ωB97M-V/SMD//B3LYP-D4 with no outer waters gives [Ba(C$_{2}$H$_{5}$O$_{7}$P$_{2}$)(H$_{2}$O)$_{6}$]⁻(aq) (distorted dodecahedral, singlet, ligand bound by 2 phosphoryl O, protonated at alcohol O and phosphoryl O; ligand, in any protonation state: 1-hydroxyethane-1,1-diphosphonate) a HOMO eigenvalue of -9.232 eV, an E$_{LUMO}$ (possibly a diffuse state) of 0.353 eV, a gas-to-solution transfer energy (continuum solvent model) of -631.9 kJ mol⁻¹ and an electric dipole moment μ (centre-of-mass origin) of 36.89 D. ωB97M-V/SMD//B3LYP-D4 with no outer waters predicts that [Ag(C$_{3}$H$_{3}$O$_{4}$)(H$_{2}$O)$_{2}$](aq) (distorted T-shaped, singlet, ligand bound by 1 carboxyl O, protonated at carboxyl O; ligand, in any protonation state: malonate) has a HOMO eigenvalue of -9.645 eV, an E$_{LUMO}$ (possibly a diffuse state) of 0.403 eV, a gas-to-solution transfer energy (continuum solvent model) of -134.8 kJ mol⁻¹ and an electric dipole moment of 17.22 D. ωB97M-V/SMD//B3LYP-D4 with no outer waters predicts that [Y(HSO$_{4}$)(H$_{2}$O)$_{8}$]²⁺ in aqueous solution (tricapped trigonal prismatic, singlet, ligand bound by 1 sulfuryl O, protonated at sulfuryl O; ligand, in any protonation state: sulfate) has a HOMO eigenvalue of -10.852 eV, an E$_{LUMO}$ (possibly a diffuse state) of 0.294 eV, a gas-to-solution transfer energy (continuum solvent model) of -1094.8 kJ mol⁻¹ and an electric dipole moment μ (centre-of-mass origin) of 29.52 D. ωB97M-V/SMD//B3LYP-D4 with no outer waters gives [Mo(C$_{6}$H$_{4}$O$_{2}$)(OH)$_{2}$(H$_{2}$O)$_{2}$](aq) (distorted octahedral, triplet, ligand bound by 2 phenolic O; ligand, in any protonation state: catecholate) a HOMO eigenvalue of -7.582 eV, an E$_{LUMO}$ (possibly a diffuse state) of 0.239 eV, a gas-to-solution transfer energy (continuum solvent model) of -170.5 kJ mol⁻¹ and an electric dipole moment of 12.88 D.